crystal  system  method  remark  ETS relative to the separated reactants [eV]  activation barrier from the adsorbed state [eV]
amorphous HfO2 with 6.7×10¹⁴ OH/cm²  reaction [C4H9S]* + ZrCp(NMe2)3 → NMe2* + [C4H9S]Zr(C5H5)(NMe2)2 (ZrCp(NMe2)3 = (cyclopentadienyl)tris(dimethylamido)zirconium) at a full inhibitor layer of butanethiol (bound by BuSH + OH* → C4H9S* + H2O; 3.3 per nm²), 1.19 nm² supercell  HSE06-D3(BJ)//r2SCAN+rVV10  not checked against measurements; from a constrained structure, not a true saddle; one patch of a glass that a learned potential made  0.50  1.33